r²SCAN gives Mg2Pd4AuBi [R-3m, #166] a cell volume per atom of 17.1 A^3/atom.
r²SCAN predicts that CuCo4S8 [F-43m, #216] has a ΔHf of -0.43 eV atom⁻¹.
r²SCAN gives Na2CrZrSe4 [P2/m] a ΔHf of -1.31 eV atom⁻¹.
r²SCAN predicts that SrMg3TiN4 [I41/a] has an electron DOS effective mass of 1.1 m_0, an electron effective density of states (Nc) at 300 K of 2.8e+19 cm^-3, an energy offset of the second conduction band from the first of 0.04 eV, a valence-band hole effective mass of 2.5 m_0, a DOS effective mass m*_DOS (holes) of 5.3 m_0 and a VB effective density of states at 300 K of 3e+20 cm^-3.
r²SCAN predicts that CoPd2Al2 [Cmmm, #65] has a Co 3d PDOS at EF (states/eV/Co atom) of 0.34, a Pd 4d PDOS at EF (states/eV/Pd atom) of 0.19 and an Al 3p PDOS at EF (states/eV/Al atom) of 0.17.
r²SCAN predicts that La2Cu2Au3 [Cmcm, #63] has an interband ε2 at 3 eV of 9.5 and an interband ε2 at 5 eV of 6.8.
HSE gives Cu2NiBr8 [P-1, #2] a magnitude of the largest Ni magnetic moment within atomic spheres of 1.63 μ_B, a magnitude of the largest Cu magnetic moment within atomic spheres of 0.54 μ_B and a magnitude of the largest Br magnetic moment within atomic spheres of 0.12 μ_B.
r²SCAN+U gives PuMoF6 [C2/m] an average electron effective mass of 25.00 m_0.